First-principles data

Calculations on a neutral boron interstitial in ZrCuAl (P-6m2) (vs. pure elements, 36 atoms/cell) with DFT-r2SCAN yield a formation energy of 0.20 eV.
Calculations on a neutral nickel antisite on the indium site in YNi2In (P63/mmc) (vs. pure elements, 32 atoms/cell) with MACE-MPA-0 (machine-learned potential) yield a formation energy of 0.80 eV.